First-principles data

Calculations on a free-standing 0.75 nm diameter [111] nanowire of PtAl [P213] (26 atoms per repeat, as Al13Pt13) with r2SCAN (remark: not checked against measurements; partly reconstructed from the ideal cut) yield an E − E_bulk per atom at 0 K of 1.004 eV/atom and an excess energy normalized by the nominal surface area at 0 K of 2.09 J/m².

Calculations on a suspended (001)-oriented film, 0.56 nm in thickness, of nickel monosilicide [Pnma] (8 atomic layers, both faces Si-terminated and cut 0.59 Å above the next Ni layer) with PBEsol on rescaled r2SCAN geometries (remark: not checked against measurements) yield an E − E_bulk per atom at 0 K of 0.565 eV/atom and an excess energy normalized by the nominal surface area at 0 K of 2.13 J/m².